Computed values

crystal	space group	method	energy relative to the composition-weighted average of In₂PAs and Al₂PAs in their Pmn21 forms [meV per atom]
AlInPAs	Pm	PBE	14.33